{"compound": "Ni3Si", "space_group": "Pm-3m", "system": "interstitial I, another low site, I takes a site of Si and pushes that atom out, I next to 11 Ni, one Si atom moved from its own site to a site of Ni, host Ni displaced off the lattice sites, 0.20 Å from the nearest ideal Si site", "method": "PBEsol on rescaled r2SCAN geometries", "remark": "not checked against measurements; the lowest interstitial has a host atom off its site, which may take a high barrier to reach; the whole cell distorts with the interstitial, so it may depend much on the cell's size; the small cell strains the interstitial, raising its energy", "ΔE above r2SCAN's most stable configuration (I with 12 nearest-neighbour Ni, host Ni and Si off their lattice sites), no ZPE [eV]": 0.08}
{"compound": "Ta4N3", "space_group": "#139", "system": "Ti incorporated on the Ta sublattice, vacancy-ordered rock-salt structure, the lowest of the inequivalent sites", "method": "optB86b-vdW on r2SCAN geometries", "remark": "not checked against measurements", "defect formation energy of dissolved Ti, chemical potentials fixed by bulk Ti and bulk Ta [eV]": -1.43}
{"compound": "an extra Co atom in amorphous Y2Si2O7", "system": "charge -1, mean over cells' lowest sites", "method": "r2SCAN", "remark": "a learned potential made the glass", "net Bader charge of Co [e]": 0.34, "total magnetization [μ_B]": 2}
{"compound": "clean Pt(111)", "system": "ordered monolayer of the phosphonic acid C8H19O3P (R-PO(OH)2 → RPO3H* + ½ H2, R = octyl), 4.28 molecules per nm², 2 per cell", "method": "rev-vdW-DF2", "remark": "this kind of calculation missed its lab check; such changes were mostly too negative; includes a rearrangement of the surface", "work function shift ΔΦ on coating [eV]": -2.25}
{"compound": "Mo at the Σ3 (112)[1-10] symmetric tilt grain boundary in fcc Cu", "system": "one solute atom per 0.63 nm²", "method": "RPBE", "remark": "only its sign in r2SCAN was checked against measurements", "solute-induced change in the work of separation per solute atom in the Rice-Wang model, lowest-energy site on either fracture surface (negative = embrittling) [eV]": 0.09}
{"compound": "TaAl3", "space_group": "#139", "system": "D022 structure, in biaxial tension in (001), equal strains in the plane, free along its normal", "method": "r2SCAN", "perpendicular strain ε⊥ at an in-plane biaxial strain of 12% [%]": -5.9, "perpendicular strain ε⊥ at an in-plane biaxial strain of 14% [%]": -7.6, "perpendicular strain ε⊥ at an in-plane biaxial strain of 15% [%]": -9.1, "perpendicular strain ε⊥ at an in-plane biaxial strain of 16% [%]": -10.8}
{"compound": "H-passivated Ge(111)", "system": "reaction CH3(g) + H* → CH4(g) (abstraction by a radical) at a surface Ge atom, 1.25 nm² cell", "method": "HSE06-D3(BJ)//r2SCAN+rVV10 with a CCSD(T) cluster correction", "remark": "not checked against measurements; its electronic state is in doubt", "reaction energy from separated reactants to adsorbed products, before desorption [eV]": -1.66, "E_des (product) [eV]": 0.11}
{"compound": "AlN", "system": "Zn incorporated on the Al sublattice next to a vacancy on the Al sublattice, net spin 2 μB at charge 0 and 3 μB at charge -1", "method": "r2SCAN", "remark": "the spin is unsure; may be a broken-symmetry spin state; such energies were too low in their lab check", "vertical emission energy for radiative capture of an electron by the defect in charge state 0 [eV]": 3.61, "vertical photoionization energy for electron emission from charge state -1 [eV]": 4.42, "vertical emission energy for radiative capture of a hole by the defect in charge state -1 [eV]": 0.48, "vertical hole photoionization energy of the defect in charge state 0 [eV]": 1.29}
{"compound": "an isolated pair of neutral Lu and Hg atoms", "system": "lowest electronic state found, spin-unrestricted", "method": "scalar-relativistic LDA", "remark": "unlike r2SCAN's", "net number of unpaired electrons at 1 Å": 1}
{"compound": "SiO2(101) (α-cristobalite, single SiOH: 4.9 nm⁻²)", "system": "N atom (in a molecule with no bond to the surface; bonded to 2 H and C; accepting an H bond from O) of intact adsorbed ethylenediamine, coverage 0.61 per nm²", "method": "r2SCAN on r2SCAN+rVV10 geometries", "ground-state Bader charge of N [e]": -1.18, "Bader atomic charge q(N) in the core-hole final state, hole charge counted [e]": -1.19, "Bader electrons gained by the adsorbate upon core-hole creation (overestimates the charge transfer)": 0.11}
{"compound": "bulk SiGe (F-43m) in which 1.56% of the germanium sites are occupied by zinc (impurity density 3.7×10²⁰ cm⁻³)", "system": "ordered alloy, periodic array of neutral dopants, at the undoped r2SCAN lattice, no spin-orbit coupling", "method": "r2SCAN", "remark": "the same calculation in HSE06 missed its lab check", "optical effective mass of the undoped host at the same hole concentration in the rigid-band approximation [m₀]": 0.317, "unscreened ħω_p (undoped host, rigid bands, same hole concentration) [eV]": 1.78}
{"compound": "bare Mo(110)", "system": "band of the symmetric Mo-F stretch of F bonded to three Mo (3 modes per cell) at the reacting site after the step WF4* → WF3* + F* (earlier: WF6 dissociates at its bond to F, then the fragment gives F to the face), 1.1 nm² cell", "method": "PBEsol", "remark": "the product may have lower forms", "mean bond length ⟨r⟩ of the stretching bonds [Å]": 2.167}
{"compound": "m-HfO2", "system": "Br incorporated on the O sublattice, charge 0, spin 1/2, on the O site with 3 Hf at a mean 2.08 Å, about C1 symmetry, nucleus: Hf with 7 O at 2.04 to 2.28 Å, 3.05 Å from the atom with the most spin", "method": "PBEsol on HSE06 geometries", "remark": "hardly checked against measurements for such a metal; the orbital term is left out, and may be large; the isotropic part lacks core polarization", "A_iso(¹⁷⁷Hf) [MHz]": -11.9, "axial part (A∥ − A_iso)/2 of the ¹⁷⁷Hf hyperfine tensor [MHz]": 5.95}
{"compound": "perovskite BaTiO3 with 1 Mg and 2 Nb both substituting for Ti per 8 formula units", "system": "lowest arrangement found, stress-free, space group Cm, pseudocubic axes a ≤ b ≤ c", "method": "PBEsol", "remark": "not checked against measurements; the cell is polar, so this may be a frozen ferroelectric's response; includes local shifts around the defects", "formal-charge ionic polarization [μC/cm²]": 16.8}
{"compound": "reaction Si2H6* → 2 SiH3* on Ru/Si-terminated CsCl-type RuSi(110) precovered with 14.4 Si per nm²", "system": "0.97 nm² cell", "method": "RPBE//rev-vdW-DF2", "remark": "the surface itself rearranges; the reactant is unbound in this method, so this means little", "activation energy from the adsorbed reactant [eV]": 1.32}
{"compound": "formation of Rh(CH2CHCH2)(CO)* and CO* from Rh(CH2CHCH2)(CO)2* on the (211) facet of Rh already carrying 7.5 CO* per nm²", "system": "1.07 nm² cell", "method": "harmonic transition-state theory on rev-vdW-DF2", "remark": "this method missed its lab check on clean surfaces' barriers; the layer rearranges into a higher form than its reference, and a lower one may exist; may be too fast, as any rise to the separated fragments isn't counted", "log10(kf/s⁻¹) at 200 °C": 7.7, "log10(kf/s⁻¹) at 300 °C": 8.6, "log10(kf/s⁻¹) at 400 °C": 9.3}